DFT results

- Si(100)-(2×1), with one F on each dimer atom, etch step (*Si)2SiF2 + HCl(g) → (*Si)SiClF2 + *SiH (HCl breaking the Si-Si back bond; once the site has reacted with 1 F2), 1.18 nm² cell: r²SCAN+rVV10 zero-point correction to the activation barrier (from the adsorbed state) -0.10 eV, zero-point correction to the transition-state energy (relative to the separated reactants) -0.07 eV, zero-point correction to the adsorption energy before reaction 0.04 eV, zero-point correction to the reaction energy (from the separated reactants to the product) 0.07 eV
- CSi (space group #186), glide on (0001) with slip vector 1/3[1-100], slip between the closely spaced atomic planes (glide set): DFT-r2SCAN slip vector length 1.776 Å
- As substituting for Si at the (112)[1-10] symmetric tilt grain boundary in C11b MoSi2, one solute atom per 0.82 nm²: DFT-r2SCAN (remark: not checked against measurements; the solute relaxes over 1 Å off that site) segregation energy from a substitutional site in bulk MoSi2 (negative if bound) (most stable site) -0.67 eV
- Al3Mo (space group #12): rev-vdW-DF2 (remark: not checked against measurements) harmonic free energy of formation at 200 °C -0.277 eV/atom, harmonic free energy of formation at 300 °C -0.271 eV/atom, harmonic free energy of formation at 400 °C -0.265 eV/atom
- the gas-phase dissociation MoBr2⁺ → MoBr + Br⁺: ωB97M-V//ωB97X-D3(BJ) (remark: not checked against measurements) dissociation energy at 0 K 6.39 eV
- amorphous In-Ga-Zn oxide (In:Ga:Zn = 5:1:3), 24 Zn atoms, defect-free, quenched sample 2: DFT-r2SCAN (remark: such values missed their lab check; a learned potential made the glass) mean size of the quadrupole coupling C_Q of ⁶⁷Zn (over all) 21.2 MHz, mean size of the quadrupole coupling C_Q of ⁶⁷Zn (over the 17 bonded to 4 O) 23.9 MHz, mean size of the quadrupole coupling C_Q of ⁶⁷Zn (over the 7 bonded to 5 O) 14.8 MHz
- slab model of the monoclinic ZrO2 (100) surface (P21/c, free-standing, 6 cation layers), 4 H2O(ads) per side per cell, cell area 28 Å²: r²SCAN+rVV10 (remark: not checked against measurements; some molecules are loosely bound and turn easily; sensitive to the arrangement of H) mean Bader charge of H2O bound to no cations (at the face with the higher vacuum level) 0.00 e
- gas-phase EI fragmentation pathway WF3Cl + e⁻ → WF3 + Cl⁺ + 2e⁻: PBE0-D3(BJ)//ωB97X-D3(BJ) (remark: not checked against measurements; a ground state's spin is unsure) thermochemical threshold energy at 0 K 16.68 eV
- hcp Ru (space group P63/mmc), H migration by the interstitial mechanism, path: the lowest for long-range travel along one line: DFT-r2SCAN (remark: the same calculation in PBEsol missed its lab check) migration volume (positive if pressure raises the barrier) 1.1 Å³, slope of the migration barrier with tensile biaxial strain in the (001) plane -77 meV/%, slope of the migration barrier with tensile strain under uniaxial stress along [100] -28 meV/%
- CuS4Zr2 (space group #227), r2SCAN lattice parameters and atomic positions: PBEsol + Boltzmann transport with a constant mean free path (remark: not checked against measurements) transverse orbital magnetoresistance Δρ/ρ (averaged over three axes, with field times mean free path at 100 T nm) 0.48 %, transverse orbital magnetoresistance Δρ/ρ (averaged over three axes, with field times mean free path at 1000 T nm) 19 %, longitudinal orbital magnetoresistance Δρ/ρ (averaged over three axes, with field times mean free path at 100 T nm) 0.052 %, longitudinal orbital magnetoresistance Δρ/ρ (averaged over three axes, with field times mean free path at 1000 T nm) 1.3 %
- NaCl-type Ga0.75Sc0.25N with Y substituting 2.08% of the cations, zero stress, one Ga35Sc12YN48 special quasirandom structure (SQS): r²SCAN+rVV10 effective coordination number of N 5.9, mean bond length of N 2.146 Å
- bare TiSi2 (C54) (001), reaction Ru(tmm)(CO)3 → Ru(CO)3* + tmm* (Ru(tmm)(CO)3 = tricarbonyl(trimethylenemethane)ruthenium) at a full inhibitor layer of pyridine (bound by pyridine → C5H4N* + H*; 3.8 per nm²), less one molecule per cell,, 1.57 nm² surface unit cell: r²SCAN+rVV10 (remark: not checked against measurements; from a constrained structure, not a true saddle; the inhibitors move aside, over an unknown barrier; the slab has a lower form; the true top may be higher) transition-state energy (relative to the separated reactants) 1.31 eV, activation barrier (from the adsorbed state) 1.97 eV, shift of the transition-state energy by the inhibitor (inhibited less uninhibited surface, each at its best site) 4.03 eV
- the reaction CH2CHCH(CH2)O* → CH2CH(O)CHCH* + H* on Ir(111): harmonic transition-state theory on optB88-vdW//rev-vdW-DF2 (remark: the same calculation in rev-vdW-DF2 missed its lab check on barriers) log10 of the forward rate constant in s⁻¹ (200 °C) 7.4, log10 of the forward rate constant in s⁻¹ (300 °C) 8.4, log10 of the forward rate constant in s⁻¹ (400 °C) 9.1, log10 of the backward rate constant in s⁻¹ (300 °C, per site at unit coverages) 8.4
- *Al(CH2CHCH2) → *Al + *CH2CHCH2 on CoAl(110), Al/Co-terminated: r²SCAN+rVV10//rev-vdW-DF2 (remark: this method puts whole depositions too far uphill; the slab's lower magnetic state isn't used) reaction energy (each species adsorbed separately) 0.31 eV
- hydroxylated α-Al2O3 (0001) facet with bridge-bonded OH at a surface concentration of 15.3/nm², C atom (bonded to 3 H and Al; one of 2 alike) of intact adsorbed AlMe2(OiPr), at a coverage of 0.73/nm²: r²SCAN on r²SCAN+rVV10 geometries Bader charge of C (ground state) -0.70 e, Bader charge of C (with the core hole, counting its charge) -1.34 e, adsorbate's gain of Bader electrons with the core hole (which overstates the charge transfer) 0.08, range of the initial-state C 1s shifts over the like atoms (highest less lowest) 0.08 eV
- gas-phase reaction Zn(iPr)2 + NH3 → Zn(iPr)(NH2) + C3H8: r²SCAN-D4//PBE0-D3(BJ) (remark: not checked against measurements) reaction enthalpy at 298 K -58.0 kJ/mol